According to PET-OMAD-S (machine-learned potential), Sn2GeSi5 [Cm] has a volume of 24 Å³ per atom.
According to DFT-PBEsol, the (100) surface of HfZrO4 [Cmmm] (10.2 Å film) has an ionization potential of 7.0 eV.
Measurements on bulk ZnF2 (P42/mnm) find a band gap of 7.0 eV. At the HSE06@PBE level, the (110) facet of rutile zinc fluoride (13.3 Å film) shows a calculated band gap of 5.5 eV.
According to vdW-DF-cx, the (010) surface of CoPtNi [Imm2] (9.1 Å film) has a net magnetic moment of 1.0 μB per atom.
At the DFT-PBEsol level, sulfur on the phosphorus site (site 2 of 4) in Al6AsP4Sb [Cm, no. 8] (1 in 12) shows a substitution energy of 0.3 eV.
At the rev-vdW-DF2 level, a 2D sheet of graphite (carbon) [P63/mmc, no. 194] (2 layers) (remark: doubtful: differences from other cells or methods may come from unequal k-meshes, smearings or other settings) shows a cleavage energy of 0.4 J/m².
According to RPBE, Si5Sn [Pm, no. 6] (remark: doubtful: it includes the strain energy of another functional's geometry) has a formation energy of 0.1 eV per atom.
According to DFT (LDA), the (110) facet of B4CoMn [Pmm2, no. 25] (9.4 Å film) (remark: doubtful: it includes the strain energy of another functional's geometry) has a surface energy of 3.0 J/m².
According to DFT (LDA), ScGe2SbSe5 [P3m1] has a calculated band gap of 0.6 eV.
At the PBE+D3(BJ) level, a sheet of Zr2S2SeTe [Pm] (3 layers) shows a work function of 4.9 eV.
According to DFT (LDA), the (11-20) surface of ZrMoN2 [P-6m2] (9.0 Å film) has a density of states within about 0.2 eV of the Fermi level of 0.663 states/eV per atom.
According to B3LYP, Pt2S3Se3Sn [P3m1, no. 156] has a calculated widest gap near the Fermi level of 1.446 eV and a calculated gap between filled and empty levels of 1.446 eV.
According to vdW-DF, a sheet of SnPtS2Se2 [P2/m] (1 layer) has an electron affinity of 4.9 eV.
At the DFT-PBEsol level, a neutral arsenic monovacancy in AsMg3P [Pmm2, no. 25] (30-atom cell) (remark: doubtful) shows a net spin moment of the cell of 0.331 μB and a largest spin moment on one atom of 0.012 μB.
According to DFT-PBE, a 2D sheet of ordered W0.5Mo0.5O2 [Cm, no. 8] (1 layer) (remark: doubtful: it includes the strain energy of another functional's geometry) has a formation energy of -1.9 eV per atom.
According to DFT (LDA), the (11-20) facet of LiNbO3-type magnesium metasilicate (9.8 Å film) (remark: doubtful: it includes the strain energy of another functional's geometry) has a surface energy of 1.7 J/m².